Computed values

clean TiN (100) facet, reaction [C4H9S]* + CCTBA → [C4H9S]Co2(CO)5(C6H10)* + CO (CCTBA = dicobalt hexacarbonyl tert-butylacetylene) at a full inhibitor layer of butanethiol (bound by BuSH → C4H9S* + ½ H2; 5.6 per nm²), less one molecule per cell,, 1.78 nm² cell, gas at 10 Pa
functional: transition-state theory on optB88-vdW//r²SCAN+rVV10
remark: not checked against measurements; a structure isn't fully relaxed; from a constrained structure, not a true saddle; its electronic state is in doubt; the final products' energy is unknown; the reference layer relaxed to a lower form; with estimated vibrations
log10 of the net rate per site in s⁻¹ at 150 °C, ignoring competing reactions: -47.2
log10 of the net rate per site in s⁻¹ at 250 °C, ignoring competing reactions: -38.6
log10 of the net rate per site in s⁻¹ at 350 °C, ignoring competing reactions: -32.7

a-Al$_{2}$O$_{3}$ (7.2 OH/nm²), reaction Mo(CO)6 → Mo(CO)5* + CO at a full inhibitor layer of octylphosphonic acid (bound by OctPO3H2 → OctPO3H2*; 4.5 per nm²), 1.11 nm² cell, gas at 10 Pa
functional: transition-state theory on ωB97M-V//r²SCAN+rVV10
remark: not checked against measurements; a structure isn't fully relaxed; from a constrained structure, not a true saddle; one patch of a glass that a learned potential made; the final products' energy is unknown; the reference layer relaxed to a lower form; the slab has a lower form; with estimated vibrations
log10 of the net rate per site in s⁻¹ at 150 °C, ignoring competing reactions: -73.9
log10 of the net rate per site in s⁻¹ at 250 °C, ignoring competing reactions: -59.9
log10 of the net rate per site in s⁻¹ at 350 °C, ignoring competing reactions: -50.3

a-HfO$_{2}$ (6.7 OH/nm²), reaction HfCl4 → HfCl4* (between the inhibitors) at a full inhibitor layer of pinacolborane (bound by HBpin + H* → BC6H12O2* + H2; 3.3 per nm²), less one molecule per cell,, 1.19 nm² cell, gas at 10 Pa
functional: transition-state theory on HSE06-D3(BJ)//r²SCAN+rVV10
remark: not checked against measurements; from a constrained structure, not a true saddle; one patch of a glass that a learned potential made; the product can fall back, so it assumes a further step that takes 1 s; the top may be a constrained point on the way into the layer; with estimated vibrations
log10 of the net rate per site in s⁻¹ at 150 °C, ignoring competing reactions: 4.2
log10 of the net rate per site in s⁻¹ at 250 °C, ignoring competing reactions: 4.1
log10 of the net rate per site in s⁻¹ at 350 °C, ignoring competing reactions: 2.7

bare Ru(0001), reaction Ru(acac)3 → C15H20O6Ru* + H* (by C-H scission; Ru(acac)3 = tris(acetylacetonato)ruthenium) at a full inhibitor layer of acetic acid (bound by AcOH → C2H3O2* + ½ H2; 7.6 per nm²), 1.57 nm² cell, gas at 10 Pa
functional: transition-state theory on r²SCAN+rVV10
remark: not checked against measurements; a higher saddle may lie on the way; a product has no bond to the surface, and might desorb; assumes that the H is carried off; the inhibitors move aside, over an unknown barrier; with estimated vibrations
log10 of the net rate per site in s⁻¹ at 150 °C, ignoring competing reactions: -31.2
log10 of the net rate per site in s⁻¹ at 250 °C, ignoring competing reactions: -26.5
log10 of the net rate per site in s⁻¹ at 350 °C, ignoring competing reactions: -23.3